A neutral Ga vacancy (V_Ga) in tetragonal Sr2GaSbO6 (P4/mbm) (supercell of 40 atoms) was studied in PBEsol (remark: doubtful: the moment doesn't fit the electron count, so bands are partly filled on this k-mesh), where its net spin magnetic moment per cell equals 1.71 μB and its highest spin magnetic moment among all atomic sites equals 0.167 μB. A neutral In vacancy (V_In) in rhombohedral ordered In0.5Al0.5As0.5Sb0.5 (R3m) (supercell of 28 atoms) was studied in PBE+D3(BJ) (remark: doubtful: the moment doesn't fit the electron count, so bands are partly filled on this k-mesh), where its net spin magnetic moment per cell equals 1.498 μB and its highest spin magnetic moment among all atomic sites equals 0.658 μB.